Simulation summary

With r²SCAN, we obtain for GaGe2Bi(110) surface (I-42d) (thickness t = 4.2 Å) a surface energy γ of 0.67 J m⁻².
With HSE06, we obtain for TaNbW4(10-10) surface (P-3m1) (thickness t = 11.7 Å) (remark: doubtful: it includes the strain energy of another functional's geometry) a surface energy γ of 3.75 J m⁻².
With PBEsol, we obtain for Y2InSn2(100) surface (P4/mbm) (thickness t = 11.6 Å) a surface energy γ of 0.88 J m⁻².
With WC, we obtain for the (100) surface of β-TaNO (P21/c) (9.8 Å film) (remark: doubtful: it includes the strain energy of another functional's geometry) a surface energy γ of 1.49 J m⁻².
Calculations on the (100) surface of BaCrO4 (Pnma) (13.5 Å film) with r²SCAN yield a surface energy γ of 0.55 J m⁻².
With HSE06, we obtain for Ba2SrCa(110) surface (P4mm) (thickness t = 10.1 Å) (remark: doubtful: it includes the strain energy of another functional's geometry) a surface energy γ of 0.36 J m⁻².
With BEEF-vdW, we obtain for the (11-20) surface of Mg3Y4Bi (R-3m) (10.6 Å film) (remark: doubtful: it includes the strain energy of another functional's geometry) a surface energy γ of 0.91 J m⁻².
Calculations on BaPd2Sb2(100) surface (P4/nmm) (thickness t = 7.1 Å) with HSE06 (remark: doubtful: it includes the strain energy of another functional's geometry) yield a surface energy γ of 0.72 J m⁻².
With r²SCAN+D3(BJ), we obtain for Al12Si(001) surface (Im-3) (thickness t = 3.8 Å) a surface energy γ of 1.15 J m⁻².
Calculations on SrCu2SiS4(100) surface (I-42m) (thickness t = 15.3 Å) with SG4 (remark: doubtful: it includes the strain energy of another functional's geometry) yield a surface energy γ of 0.41 J m⁻².
With PBEsol, we obtain for the (11-20) surface of Pb2STe (R3m) (10.6 Å film) a surface energy γ of 0.31 J m⁻².
Calculations on TaCu5(101) surface (P4/mmm) (thickness t = 10.5 Å) with PBEsol yield a surface energy γ of 2.12 J m⁻².
Calculations on WAg(010) surface (Cmme) (thickness t = 8.9 Å) with HSE06 (remark: doubtful: it includes the strain energy of another functional's geometry) yield a surface energy γ of 1.82 J m⁻².
Calculations on the (110) surface of SrHfPd2 (P4/mmm) (7.2 Å film) with PBEsol yield a surface energy γ of 0.96 J m⁻².
Calculations on Sc2ZnGa(110) surface (Fm-3m) (thickness t = 4.7 Å) with WC (remark: doubtful: it includes the strain energy of another functional's geometry) yield a surface energy γ of 1.64 J m⁻².
Calculations on the (001) surface of HfFeGe (P4/nmm) (18.7 Å film) with MACE-MPA-0 (machine-learned potential) yield a surface energy γ of 1.17 J m⁻².
Calculations on SrAg2Te2(010) surface (C2/c) (thickness t = 8.8 Å) with SevenNet-0 (machine-learned potential) yield a surface energy γ of 0.35 J m⁻².
With PBEsol, we obtain for CdIn2GeAs4(100) surface (I-42m) (thickness t = 9.0 Å) a surface energy γ of 0.88 J m⁻².
With HSE06, we obtain for CoGaGe(100) surface (P4/nmm) (thickness t = 3.9 Å) (remark: doubtful: it includes the strain energy of another functional's geometry) a surface energy γ of 1.19 J m⁻².
Calculations on In3AlP4(11-20) surface (R-3m) (thickness t = 3.8 Å) with PET-OMAD-S (machine-learned potential) yield a surface energy γ of 0.61 J m⁻².
Calculations on Sc4PdIn3(110) surface (P4/mmm) (thickness t = 9.3 Å) with r²SCAN yield a surface energy γ of 1.10 J m⁻².
Calculations on NaCNS(010) surface (Pnma) (thickness t = 10.0 Å) with PET-MAD-S 1.6 (machine-learned potential) yield a surface energy γ of 0.20 J m⁻².
With r²SCAN, we obtain for Hf2MoPtSi2(110) surface (Pmc21) (thickness t = 10.1 Å) a surface energy γ of 2.49 J m⁻².
With r²SCAN, we obtain for Sr3CaZn2(110) surface (P4/mmm) (thickness t = 5.5 Å) a surface energy γ of 0.49 J m⁻².